First-principles data

With r²SCAN+rVV10, we obtain for monoclinic C₁₄H₁₆N₂O₆S₂ (space group P2₁/c, No. 14) an electrons per atom (filled shells, C 2p) of 2.6, a band centre from the valence band top (filled shells, C 2p) of -5.12 eV, an electrons per atom (filled shells, H 1s) of 0.6, a band centre from the valence band top (filled shells, H 1s) of -5.43 eV, an electrons per atom (filled shells, O 2p) of 4.7 and a band centre from the valence band top (filled shells, O 2p) of -3.19 eV.
With HSE06, we obtain for monoclinic CsSF₅ (space group P2₁/m, No. 11) a calculated least direct gap of 6.76 eV and a calculated band gap with spin-orbit coupling of 6.70 eV.
With r²SCAN+rVV10, we obtain for monoclinic KLiTlBr₃ (space group P2₁/m, No. 11) a band centre from the valence band top (filled shells, Br 4p) of -1.55 eV.
Calculations on rhombohedral Cs₂Pa₃NpO₁₂ (space group R3̄m, No. 166) with r2SCAN yield a distance to the next valence band of 0.16 eV.
With r2SCAN, we obtain for trigonal RbAl(SeO₄)₂ (space group P3̄, No. 147) an electron density of states mass of 0.63 m_e, an effective density of conduction states at 300 K of 1.3e+19 per cm³, a distance to the next conduction band of 0.90 eV, a hole mass of 4.0 m_e, a hole density of states mass of 5.9 m_e and an effective density of valence states at 300 K of 3.6e+20 per cm³.
Calculations on trigonal NaMgScCl₆ (space group P3̄1c, No. 163) with r²SCAN+rVV10 yield a field gradient Vzz (Na) of -0.089 ×10²¹ V/m², a field gradient's asymmetry (Na) of 0.00, a quadrupole coupling size (Na) of 0.223 MHz, a highest NQR line (Na) of 0.111 MHz, a field gradient Vzz (Mg) of 0.045 ×10²¹ V/m² and a field gradient's asymmetry (Mg) of 0.00.
Calculations on hexagonal Ti₆FeSb₂ (space group P6̄2m, No. 189) with r2SCAN yield a mean Bader charge (Ti) of 1.00 e, a mean Bader charge (Fe) of -2.38 e and a mean Bader charge (Sb) of -1.81 e.
With r2SCAN, we obtain for tetragonal TiNi₁₄Sn (space group P4/mmm, No. 123) a net moment of 0.44 μB/atom.